Calculated properties

[transition-state theory on optB88-vdW//r²SCAN+rVV10] bare Mo(110), (diisopropylamino)silane adsorbed on a full inhibitor layer of aniline (bound by aniline → C6H6N* + ½ H2; 2.6 per nm²), 1.54 nm² cell, gas at 10 Pa (remark: not checked against measurements; with estimated vibrations): log10 θ_mol,eq (fractional, non-reactive) at 250 °C = -7.5
[optB88-vdW on rev-vdW-DF2 geometries] (100) face of bare copper, ordered monolayer of the phosphonic acid C10H6F17O3P (R-PO(OH)2 → RPO3H* + ½ H2, R = 1H,1H,2H,2H-perfluorodecyl), 3.16 molecules per nm², 1 per cell (remark: not checked against measurements): reaction energy per molecule relative to the uncoated surface and gas-phase molecules (negative = favorable) = -2.74 eV
[DD-RSH-CAM] Al7BN8 [Cm], Ta on Al's site, an ordered alloy, on the 4b site with 4 N neighbours at a mean 1.90 Å: minimum Ta–N interatomic distance in charge state +2 = 1.86 angstrom, Ta off-site displacement, q = +2 = 0.12 angstrom, minimum Ta–N interatomic distance in charge state +1 = 1.97 angstrom, Ta off-site displacement, q = +1 = 0.13 angstrom, minimum Ta–N interatomic distance in charge state 0 = 1.96 angstrom, Ta off-site displacement, q = 0 = 0.14 angstrom
[rev-vdW-DF2//r²SCAN+rVV10] a-SiO2 with an OH site density of 4.1 sites/nm², reaction O-H* + Hf(OiPr)4 → O-Hf(OiPr)3* + iPrOH (Hf(OiPr)4 = tetraisopropoxohafnium), 1.45 nm² cell (remark: r2SCAN+rVV10 missed its lab check on barriers; a lower path may exist; one patch of a glass that a learned potential made; the slab has a lower form): E_TS − E_IS, with the adsorbed state as initial state (IS) = 0.31 eV, ΔE‡ relative to the separated reactants = -1.17 eV
[HSE06 on r²SCAN geometries] a-InGaZnO4 cooled at a rate of 3 × 10¹² K/s, Zn atom (neighbours O at 1.90, 1.90 and 2.02 Å; nearest metal Zn at 3.00 Å; 1.75 Å from the defect) at an O vacancy (charge +1; the missing O was bonded to 2 In, 1 Ga and 1 Zn; nearest metals Zn at 1.8 Å, In at 2.0 Å, Ga at 2.1 Å, In at 3.1 Å and Ga at 3.6 Å) (remark: not checked against measurements; a learned potential made the glass; it may ionize in a larger cell; the isotropic part lacks core polarization; this form is never the stable one in HSE06): ⁶⁷Zn isotropic hf coupling = 89.0 MHz, smallest-magnitude ⁶⁷Zn A-tensor principal component = 79.0 MHz, intermediate-magnitude principal value of the ⁶⁷Zn hyperfine tensor = 86.0 MHz, principal ⁶⁷Zn hyperfine coupling constant of largest magnitude = 102 MHz
[rev-vdW-DF2//r²SCAN+rVV10] otherwise H-covered Si(001)-2×1, reaction AlCl3(g) → AlCl2* + Cl* (dissociative adsorption) at the two atoms of one dimer (bare Si and bare Si), 2.36 nm² cell (remark: not checked against measurements): energy of adsorption of the unreacted species (exothermic taken as negative) = -2.18 eV, product energy relative to the isolated reactants = -2.04 eV
[r²SCAN+rVV10//rev-vdW-DF2] bond scission step C2H4* → CH2CH* + H* on the Al/Sc-terminated (111) facet of Al3Sc at an initial coverage of 13.8 N* per nm², 1.16 nm² cell (remark: the same calculation in rev-vdW-DF2 missed its lab check on clean surfaces' barriers; the layer has a lower arrangement that the search missed; the barrier may be too high, as the path starts above the reactants' lowest state; the surface itself rearranges; counts from the reactant's rearranged layer; the top may be too high, as its layer is in a higher form than the reactant's; the layer is metastable): saddle-point energy with respect to the gaseous reactant = 0.01 eV, transition-state energy relative to that on the clean surface, both referenced to the gas phase = 0.06 eV
[r²SCAN+rVV10] hydroxyl-terminated α-Al2O3(0001) (15.3 μ-OH/nm²), gain peak (mostly the O-H stretch of weakly hydrogen-bonded OH bonded to two Al) in the infrared difference spectrum (after less before, reacting groups only, field normal to the surface, 20 cm-1 line width) of the step O-H* + SiCl4 → O-SiCl3* + HCl, 1.4 nm² cell (remark: such values missed their lab check in r2SCAN+rVV10; the product may have lower forms): ν̃_harm = 3825 1/cm
[DFT (r2SCAN)] amorphous InGaZnO_x (In/Ga/Zn molar ratio 1/2/1), Zn atom (neighbours O at 1.89, 1.92, 1.99 and 2.15 Å; nearest metal In at 2.92 Å; 4.43 Å from the defect) at interstitial H (charge 0; as H on metal; nearest metals Zn at 1.7 Å, Ga at 2.5 Å, Ga at 2.8 Å, Ga at 2.9 Å and In at 2.9 Å) (remark: a learned potential made the glass; the isotropic part lacks core polarization; this form is never the stable one in HSE06): ⁶⁷Zn isotropic hf coupling = -5.3 MHz, smallest-magnitude ⁶⁷Zn A-tensor principal component = -3.4 MHz, intermediate-magnitude principal value of the ⁶⁷Zn hyperfine tensor = -5.8 MHz, principal ⁶⁷Zn hyperfine coupling constant of largest magnitude = -6.7 MHz
[transition-state theory on rev-vdW-DF2//r²SCAN+rVV10] bare tungsten(110), reaction HfCp(NMe2)3 → Hf(C5H5)(NMe2)2* + NMe2* (HfCp(NMe2)3 = (cyclopentadienyl)tris(dimethylamido)hafnium) at a full inhibitor layer of methanesulfonic acid (bound by MeSO3H → CH3SO3* + ½ H2; 6.1 per nm²), 1.48 nm² cell, gas at 10 Pa (remark: not checked against measurements; a surface atom is drawn up, over an unknown barrier; from a constrained structure, not a true saddle; its electronic state is in doubt; with estimated vibrations): log k (base 10, k in s⁻¹) for the surface reaction from the adsorbed state at 250 °C = -69.9
[ωB97M-V/SMD//B3LYP-D4] the aqueous cleavage of the Si-C bond of Si(OH)3-CH2SiH3 (a cluster model of SiC or SiCO) by water, 1 further explicit water, in pure water, direct path with no adduct (remark: this method missed its lab check): ΔG_RC relative to isolated reactants (T = 25 °C) = 13.5 kJ/mol, Gibbs energy of the transition state relative to the separated reactants (Si-O forms, Si-C breaks and H transfer, 25 °C) = 195.7 kJ/mol, ΔG(separated reactants → product complex) at 25 °C = -61.1 kJ/mol
[r²SCAN+rVV10] free-standing (0001) film of 10 cation layers cut from layered hexagonal (P63/mmc) ZnO, indexed on a 3.4 × 3.4 × 4.4 Å cell, bare (remark: not checked against measurements): ⟨q_Bader⟩ of cations in cation layer 1 (surface layer = 1, average of both faces) = 1.27 e, ⟨q_Bader⟩ of cations in cation layer 2 (surface layer = 1, average of both faces) = 1.29 e, ⟨q_Bader⟩ of cations in cation layer 3 (surface layer = 1, average of both faces) = 1.29 e, ⟨q_Bader⟩ of cations in cation layer 4 (surface layer = 1, average of both faces) = 1.29 e, ⟨q_Bader⟩ of cations in cation layer 5 (surface layer = 1, average of both faces) = 1.29 e
[transition-state theory on HSE06-D3(BJ)//r²SCAN+rVV10] a-HfO2 with an OH site density of 6.7 sites/nm², reaction [C4H9S]* + Hf(NMe2)4 → NMe2* + [C4H9S]Hf(NMe2)3 (Hf(NMe2)4 = tetrakis(dimethylamido)hafnium) at a full inhibitor layer of butanethiol (bound by BuSH + OH* → C4H9S* + H2O; 3.3 per nm²), less one molecule per cell,, 1.19 nm² cell, gas at 10 Pa (remark: not checked against measurements; from a constrained structure, not a true saddle; in the adsorbed product the ligand only bridges to the surface; one patch of a glass that a learned potential made; other bonds change too; the products lie above the transition state; the top may be a constrained point on the way into the layer; with estimated vibrations): common logarithm of the net per-site reaction rate in s⁻¹ at 150 °C, competition from other reactions ignored = -4.3, common logarithm of the net per-site reaction rate in s⁻¹ at 250 °C, competition from other reactions ignored = -2.9, common logarithm of the net per-site reaction rate in s⁻¹ at 350 °C, competition from other reactions ignored = -1.9
[LAK on r²SCAN geometries] amorphous InGaZnO_x (In/Ga/Zn molar ratio 1/3/6), O atom (bonded to 4 Zn; 3.56 Å from the defect) at an O vacancy (charge +2; the missing O was bonded to 1 Ga and 3 Zn; nearest metals Zn at 2.1 Å, Ga at 2.3 Å, Zn at 2.5 Å, Zn at 2.6 Å and Zn at 3.1 Å) (remark: such values missed their lab check; a learned potential made the glass; includes a lasting rearrangement of the glass): NQCC C_Q for ¹⁷O = 2.13 MHz
[ωB97M-V/SMD//B3LYP-D4] aqueous cleavage of the Si-O bond of Si(C3H7)(OH)2-OSiH3 (a cluster model of a low-k film or a silane's monolayer) by acid hydrolysis with H3O⁺, 3 further explicit waters, etchant at 1 mol/L, associative path (remark: this method missed its lab check; probably too high, as the hydronium must stay beside the bond): reactant complex (RC) electronic energy relative to infinitely separated reactants = -41.1 kJ/mol, ΔE_elec of TS1 (Si–O formation, 2 H transfers) vs. separated reactants = 18.4 kJ/mol, relative electronic energy of the adduct intermediate (separated reactants set to zero) = 17.1 kJ/mol, relative electronic energy of transition state 2 (Si-O scission and H transfer, separated reactants as zero) = 24.6 kJ/mol, relative electronic energy of the product complex (separated reactants set to zero) = -20.7 kJ/mol
[r²SCAN-D4//ωB97X-D3(BJ)] gas-phase dissociative ionization e⁻ + c-C3H6 → C3H5 (SMILES [CH]1CC1) + H⁺ + 2 e⁻, parent molecule: cyclopropane: minimum energy thermochemically required for the reaction at 0 K = 17.97 eV
[harmonic transition-state theory on RPBE//rev-vdW-DF2] dissociation of adsorbed CH2CNH into adsorbed CH2CN and H on the Ni/Si-terminated NiSi(111) surface (remark: the surface itself rearranges): base-10 logarithm of the forward reaction rate constant in s⁻¹ at 200 °C = -2.3, base-10 logarithm of the forward reaction rate constant in s⁻¹ at 300 °C = 0.4, base-10 logarithm of the forward reaction rate constant in s⁻¹ at 400 °C = 2.4, log10 of the reverse rate constant in s⁻¹ at 300 °C, per site at unit coverages = -1.4, log10 of the reactive uptake coefficient per gas-surface collision at T = 300 °C = -3.9
[r²SCAN on HSE06 geometries] β-Si3N4 [P63/m], Au_Si, charge -2, spin 1/2, about C1 symmetry, nucleus: Si with 4 N at 1.67 to 1.75 Å, 3.14 Å from the atom with the most spin (remark: the isotropic part lacks core polarization): isotropic part of the ²⁹Si hyperfine tensor = 3.89 MHz, axial component b of the ²⁹Si hyperfine tensor (A∥ = a + 2b) = -2.24 MHz
[ωB97M-V//r²SCAN+rVV10] HfF4(100) carrying one additional HfF4 formula unit, reaction Hf(CH3)2* + F* + Al(CH3)3(g) → Hf(CH3)3* + AlF(CH3)2(g) at the added Hf atom (originally bonded to 6 F), 1.52 nm² cell (remark: not checked against measurements): ΔE_uptake of the ligand = 0.65 eV
[rev-vdW-DF2//r²SCAN+rVV10] Ru(0001)-(2×2)-O (0.25 ML, hcp sites), reaction Ru(EtCp)2 → Ru(EtCp)* + EtCp* (Ru(EtCp)2 = bis(ethylcyclopentadienyl)ruthenium), 1.01 nm² cell (remark: r2SCAN+rVV10 missed its lab check on barriers; a structure isn't fully relaxed; the saddle may be that of another motion): ΔE‡ relative to the separated reactants = 0.56 eV
[ωB97X-D3(BJ)] gaseous CrOBr2⁻, quartet, anion of: dibromooxochromium: energy of zero-point vibrations = 0.118 eV
[r²SCAN+rVV10] monoclinic P21/c phase of Hf0.5Zr0.5O2 with 6.25 cat.% Al, a compensating O-vacancy site fraction of 1.56% and an uncompensated one of 3.12%, stress-free, one quasi-random Hf15Zr15Al2O61 cell: mean Z* of Al = 3.36 e, mean Z* of Hf = 5.10 e, mean Z* of Zr = 5.02 e, mean Z* of O = -2.60 e
[rev-vdW-DF2//r²SCAN+rVV10] α-phase PdCl2(110), reaction Pd(TMEDA)* + 2 Cl* → Pd vacancy + PdCl2(TMEDA)(g) (TMEDA = tetramethylethylenediamine) at a top Pd atom (originally bonded to 4 Cl), 1.55 nm² cell (remark: not checked against measurements): energy change on desorption of the etch product = 2.86 eV
[r²SCAN+rVV10 with HSE06 band edges] 2H-MoTe2, N_Te, in the growth that favours it most, with chemical potentials relative to the elements of -1.03 eV for N and -0.35 eV for Te (remark: not checked against measurements): defect formation energy at the valence band maximum (q = 0) = 1.88 eV, defect formation energy at the valence band maximum (q = -1) = 2.23 eV, ΔH_f (E_F = E_VBM + E_g/2) = 1.63 eV
[DFT (r2SCAN)] S-decorated O vacancy near the interface of amorphous HfO2 on amorphous InGaZn4O7, 0.2 Å into the amorphous HfO2 from interface 1 (remark: one site in one model; the defect moves or rebonds away from this site; a lower structure may be missing; includes a wider rearrangement of the stack; not checked against measurements): E_b(S) at constant q = +2 (vs. free S atom, E_b > 0 means bound) = 1.00 eV, binding energy E_b referenced to an isolated S atom, positive for a bound state, for the Fermi level at the valence band maximum of amorphous InGaZn4O7 = 4.05 eV, S binding energy with E_F at midgap of a-InGaZn4O7 (free-atom reference, positive = bound) = 2.73 eV, binding energy with respect to atomic S (positive = exothermic binding) at E_F = E_C of amorphous InGaZn4O7 = 1.41 eV
[PBE0-D3(BJ)//ωB97X-D3(BJ)] gas-phase dissociation BMe3(AsH3) → BMe2(AsH3) + CH3 (remark: not checked against measurements): bond strength (BDE, 0 K) = 3.73 eV
[r²SCAN with semicore states] amorphous InGaZnO_x (In/Ga/Zn molar ratio 1/1/2), O atom (bonded to 1 In, 1 Ga and 2 Zn at 1.91 to 2.36 Å), defect-free, quenched sample 3 (remark: such values missed their lab check; a learned potential made the glass; the sign means little, as η is near 1): NQCC C_Q for ¹⁷O = 3.43 MHz
[CCSD(T)//PBE0-D3(BJ)] the gas-phase reaction TaHF4 → TaF4 + H (remark: not checked against measurements): BDE_298 = 290.1 kJ/mol
[LAK on r²SCAN geometries] P-doped 4H-SiC (P6₃mc, 1.0×10²¹ cm⁻³, 2.08% of C sites substituted), periodic array of neutral dopants, site beside 4 Si (hexagonal), at the undoped r2SCAN lattice, site symmetry 3m, no spin-orbit coupling (remark: not checked against measurements; another form is close in energy, and other methods may prefer it): Fermi energy referenced to the CBM (RBA, dopant-free host, same electron density) = 0.324 eV, rigid-band DOS at E_F of the host at the same n-type carrier concentration = 6.7e+21 per eV per cm³
[ωB97X-D3(BJ)] gaseous MoOCl3, name: trichlorooxomolybdenum: maximum Hirshfeld net spin (α − β) at any one chlorine centre = 0.11
[hybrid DFT (HSE06)] sinoite (Si2ON2), Pd_i (remark: a lower state may be missing; this method missed its lab check on levels): zero-phonon line for electron capture in charge state +1 = 4.09 eV, E_rel (e⁻ capture at q = +1) = 1.16 eV, mean phonon energy E_ph for capture of an electron by the +1 charge state = 68 meV, classical ΔE_b for nonradiative electron capture at charge +1 = 1.86 eV, PL band maximum ħω_max for radiative capture of a CBM electron in charge state +1 = 2.93 eV, photoluminescence linewidth at room temperature for recombination of a conduction-band electron with the defect in charge state +1 = 0.71 eV
[harmonic transition-state theory on optB88-vdW//rev-vdW-DF2] HCN(ads) → CN(ads) + H(ads) on Al-terminated RuAl(100) (remark: the same calculation in rev-vdW-DF2 missed its lab check on barriers; the saddle has no imaginary mode on a rigid slab): base-10 logarithm of the forward reaction rate constant in s⁻¹ at 200 °C = 4.6, base-10 logarithm of the forward reaction rate constant in s⁻¹ at 300 °C = 6.2, base-10 logarithm of the forward reaction rate constant in s⁻¹ at 400 °C = 7.4, log10 of the reverse rate constant in s⁻¹ at 300 °C, per site at unit coverages = 3.0, log10 of the reactive uptake coefficient per gas-surface collision at T = 300 °C = 0.0